* RuAl (Pm-3m), step along [011] on the Al-ended (100) surface, unreconstructed, one layer high, from the vicinal (6 -1 1) surface with terraces 12.6 Å wide, second lowest-energy edge termination in PBEsol at midway chemical potentials, whose least coordinated atom is Al with 4 neighbours, with 1 more Al atom per period than the crystal and its terraces would have: RPBE on rescaled PBEsol geometries (remark: the same calculation in r2SCAN+rVV10 missed its lab check) step energy per repeat unit at the midpoint of the pure-element chemical potential limits 1738 meV, step formation energy β per unit length (chemical potentials halfway between the elemental limits) 406.9 meV/Å, E_step per period (Ru-rich, μ_Ru = μ of pure Ru) 2368 meV, E_step per period (Al-rich, μ_Al = μ of pure Al) 1109 meV
* the gas-phase reaction GeMe3 → GeMe2 + Me: a collision-limit estimate on ωB97M(2)//PBE0-D3(BJ) (remark: not checked against measurements; a structure keeps a stray imaginary mode) common logarithm of an upper bound on the high-pressure-limit rate constant in s⁻¹ at 200 °C -5.1, common logarithm of an upper bound on the high-pressure-limit rate constant in s⁻¹ at 300 °C -1.1, common logarithm of an upper bound on the high-pressure-limit rate constant in s⁻¹ at 400 °C 1.7
* C2H4 on H-terminated Si0.5Ge0.5(100)-(2×1), with one H per dimer atom, molecular adsorption, coverage 0.82 nm⁻²: r²SCAN+rVV10 (remark: not checked against measurements; one random arrangement of the alloy; at best metastable, as a reacted form is lower in r2SCAN+rVV10) E_ads (negative for stable adsorption) -0.17 eV
* a-TiO2 with a surface OH coverage of 4.1 per nm², reaction O-H* + Ru(EtCp)2 → O-Ru(EtCp)* + EtCpH (Ru(EtCp)2 = bis(ethylcyclopentadienyl)ruthenium) at a full inhibitor layer of bis(dimethylamino)dimethylsilane (bound by SiMe2(NMe2)2 + H* → SiC4H12N* + C2H7N; 2.0 per nm²), in-plane cell area 1.46 nm², pressure of the gas 10 Pa: transition-state theory on HSE06-D3(BJ)//r²SCAN+rVV10 (remark: not checked against measurements; one patch of a glass that a learned potential made; with estimated vibrations) activation energy from the local Arrhenius slope for gaseous product desorption at 250 °C 0.58 eV, log10 k in s⁻¹ for the product desorption step at 250 °C 12.7
* low quartz (SiO2), point defect Ag_i, energetically preferred configuration in each charge state: r²SCAN (remark: a doubtful state; not checked against measurements) lowest of the three principal elastic dipole components, charge -1, Fermi level pinned to the VBM (positive = lattice dilation) 6.6 eV, intermediate principal value of the force dipole tensor (elastic dipole, positive for dilation of the crystal) in the -1 charge state, E_F at the valence band top 8.5 eV, highest principal component of the elastic dipole tensor, P_max (charge state -1, Fermi level at the valence band maximum, positive for expansion of the host) 16.9 eV
* gaseous Si(CF3)Cl3⁻, doublet, anion of: trichloro(trifluoromethyl)silane: ωB97X-D3(BJ) r(Si-C) 1.974 Å, shortest Si–Cl bond length (central atom to ligand) 2.104 Å, max. central atom-ligand distance d(Si-Cl) 2.233 Å, narrowest C–Si–Cl angle 94 °, largest carbon–silicon–chlorine bond angle 100 °, smallest Cl–Si–Cl bond angle 100 °
* amorphous InGaZnO4, Zn atom (bonded to 4 O; 2.98 Å from the defect) at an O vacancy (charge 0; the missing O was bonded to 1 In and 2 Ga; nearest metals Ga at 1.6 Å, Ga at 1.8 Å, In at 2.3 Å, Zn at 2.9 Å and Zn at 3.0 Å): LAK on r²SCAN geometries (remark: such values missed their lab check; a learned potential made the glass) electric quadrupole interaction constant C_Q(⁶⁷Zn) -24.1 MHz
* NEt3 adsorbed on bare β-Mo2N(001), coverage 0.69 per nm², intact: rev-vdW-DF2 (remark: the same calculation in r2SCAN+rVV10 missed its lab check; the surface is metastable, as it has a lower form) E_ads (negative for stable adsorption) -1.29 eV
* gas-phase reaction MoO2Cl2 + H2 → MoO2HCl + HCl: transition-state theory on ωB97M-V//PBE0-D3(BJ) (remark: not checked against measurements) lg(k′/s⁻¹) at 200 °C and 100 Pa coreactant partial pressure, pseudo-first-order -12.0, lg(k′/s⁻¹) at 300 °C and 100 Pa coreactant partial pressure, pseudo-first-order -9.2, lg(k′/s⁻¹) at 400 °C and 100 Pa coreactant partial pressure, pseudo-first-order -7.2
* Pd2Si (P-62m), free-standing 0.47 nm diameter [2-1-10] nanowire, 8 atoms per repeat, as Pd5Si3, 300 K, current along the wire: PBEsol on rescaled r²SCAN geometries (remark: not checked against measurements; partly reconstructed from the ideal cut; functionals differ widely on its moments; another spin state competes) ballistic conductance G_b 1.74 G₀, ballistic conductance per unit cross-sectional area 0.782 ×10¹⁵ S/m², ratio of ballistic conductance per cross-sectional area to that of the bulk 2.22, conductivity relative to bulk at the same constant relaxation time 1.52
* the gas-phase ion-pair formation e⁻ + SiCl(OSiH3) → Si(OSiH3)⁺ + Cl⁻ + e⁻: ωB97M-V//ωB97X-D3(BJ) (remark: not checked against measurements) 0 K thermochemical threshold energy 7.23 eV
* amorphous In-Ga-Zn oxide (In:Ga:Zn = 1:4:1), In atom (bonded to 6 O; 3.19 Å from the defect) at interstitial H (charge -1; as H on metal; nearest metals Ga at 1.6 Å, Ga at 2.9 Å, Ga at 3.1 Å, In at 3.2 Å and In at 3.2 Å): r²SCAN (remark: not checked against measurements; a learned potential made the glass; usually not the lowest form at this charge; includes a lasting rearrangement of the glass; without the cell's charged background, about 0.2 eV higher per unit of positive charge; with the core hole its sign may differ) In 1s binding energy shift without final-state effects, relative to the In average in the defect-free film -0.73 eV, change in the atom's initial-state In 1s binding energy on introducing the defect -0.42 eV